First-principles data

* quartz-type GeO$_2$: MS2 computed direct gap E$_g$^dir 3.87 eV [experimental value: band gap = 6.6 eV (hexagonal, quartz type)]